First-principles data

According to r²SCAN on HSE06 geometries, a Fe<sub>Ga</sub>-Ca<sub>Ga</sub> pair in gallium(III) nitride (GaN) (charge -1, spin 5/2, about Cs symmetry, nucleus: Ga with 4 N at 1.95 to 1.96 Å, 3.16 Å from the atom with the most spin) has a C<sub>Q</sub>(⁶⁹Ga) of 1.51 MHz and a net spin within the atom's Voronoi cell of 0.009 electrons.
At the PBEsol on HSE06 geometries level, an In<sub>Ga</sub>-Be<sub>Ga</sub> pair in β-gallium(III) oxide (C2/m) (charge +1, spin 1, on the Ga site with 4 O at a mean 1.84 Å and the Ga site with 6 O at a mean 2.00 Å, about C1 symmetry, nucleus: Ga with 4 O at 1.82 to 1.93 Å, 3.2 Å from the atom with the most spin) (remark: the sign means little, as η is near 1) shows a C<sub>Q</sub>(⁶⁹Ga) of 25.0 MHz.